First-principles data

Formula	Symmetry	Case	Method	Theoretical bandgap energy [eV]
SrNiAl2	R3m	-	r²SCAN	0.00
TaNbCo2P2	Pmn21	-	PBEsol+DMFT	0.00
(010)-oriented orthorhombic AlCa2Si surface	Amm2, No. 38	slab thickness = 6.6 Å	HSE06	0.00
(110)-oriented orthorhombic NiPtFe4 surface	Pmmm, No. 47	slab thickness = 8.3 Å	HSE06	0.00